NaAg<sub>2</sub> (Fd-3m), r²SCAN geometry by PBEsol => mean Fermi velocity v<sub>F</sub> 10.1 ×10⁵ m/s
(10-14) CoCl<sub>2</sub>, reaction Co(acac)2* → Co vacancy + Co(acac)2(g) at a top Co atom (originally bonded to 5 Cl), 1.49 nm^2 surface supercell by r²SCAN+rVV10 (remark: not checked against measurements; another spin state is close in energy) => desorption energy (E<sub>des</sub>) of the etch product 1.90 eV